Calculated properties

## tetragonal YFe4Al8 in #139
PET-OMat-S (machine-learned potential) results
cell volume per atom: 14.6 Å³/atom

## orthorhombic Mg3ZnTe4 in #65, uniaxial strain ∥ [001]: +1.5%
r²SCAN results
cell volume per atom: 26.2 Å³/atom